{"compound": "Na2PbMnBr6", "space_group": "#146", "method": "PBEsol", "maximum spin magnetic moment on a single atom [μ_B]": 4.449}
{"compound": "Fe6BSi2", "space_group": "#157", "system": "neutral V_Fe center (13-fold site), 27-atom cell", "method": "LDA", "N(E) within ~0.4 eV of EF [states/eV per atom]": 0.645, "spin polarization near EF [%]": -41.93, "total magnetic moment per cell [μ_B]": 34.73, "maximum spin magnetic moment on a single atom [μ_B]": 2.329}
{"compound": "ZnAl3", "space_group": "#123", "method": "r2SCAN+D3(BJ)-ATM", "remark": "doubtful", "mean carrier speed at the Fermi energy [10⁵ m/s]": 10.91}
{"compound": "BaCu4P2", "space_group": "#166", "system": "Pb_Cu center (6-fold site), 1 in 16", "method": "PBEsol", "N(E) within ~0.4 eV of EF [states/eV per atom]": 0.262}